Simulation summary

DFT-r2SCAN gives Mg14CuSb (P-6m2) a computed band-gap energy (incl. SOC) of 0.00 eV. r2SCAN+U gives CaMo2O4 (Fd-3m) a density-of-states mass of conduction electrons of 0.48 mₑ, an effective density of states for electrons at T = 300 K of 8.4e+18 cm^-3, a separation between the lowest conduction band and the next one of the same spin of 0.27 eV, a mh* of 6.2 mₑ, a density-of-states mass md* for holes of 8.3 mₑ and an effective valence band density of states (300 K) of 6e+20 cm^-3. r2SCAN+U+rVV10 gives NiCo2O6 (Cmce) an E_form of -0.76 eV per atom. r2SCAN+rVV10 predicts that C8H12CaN2O8 (P2_1/c) has a Pugh's ductility index (B/G) of 2.11, a longitudinal sound velocity vL of 5.37 km/s, a transverse acoustic velocity of 2.89 km/s, a Debye velocity of 3.23 km/s, a Debye temperature (ΘD) of 467 K and a minimum lattice thermal conductivity κ_min of 1.5 W m⁻¹ K⁻¹. r2SCAN+rVV10 predicts that RbAg2PS4 (I-42m) has an electron effective mass in the ab plane of 0.24 mₑ and a me* along c of 0.33 mₑ. DFT-r2SCAN gives Ba5Sn4 (C2/m) a g(EF) of 0.19 per eV per atom. DFT-r2SCAN gives Ca3Pt7Zn2 (R-3m) an E_form of -0.91 eV per atom. DFT-r2SCAN predicts that HfTaNb14 (Cmmm) has a g(EF) of 1.40 per eV per atom. DFT-r2SCAN gives Cu2MnCr3Se8 (R-3m) a logarithmic volume derivative of the magnetic moment of 0.72 and a bulk modulus under hydrostatic loading of 78.2 GPa. DFT-r2SCAN gives MoRhPd2 (R3m) a plasma energy ħω_p of 6.59 eV, an rms electron group velocity at EF of 5.31 ×10⁵ m/s, an interconnect figure of merit ρλ of 6.61 ×10⁻¹⁶ Ω m², a smallest principal plasma frequency of 4.37 eV, a plasma frequency along the direction where it is highest of 7.46 eV and a ρλ along the most favorable axis of 5.13 ×10⁻¹⁶ Ω m². r2SCAN+rVV10 predicts that FrNaCl2 (P4/nmm) has an in-plane (ab) hole effective mass of 1.7 mₑ and a hole effective mass along [001] of 21 mₑ. r2SCAN+rVV10 predicts that Cs3RbOCl2 (Immm) has a number of 3p electrons per chlorine atom in filled states of 5.8 and a chlorine 3p band centre (filled states only, valence band top at zero) of -4.40 eV.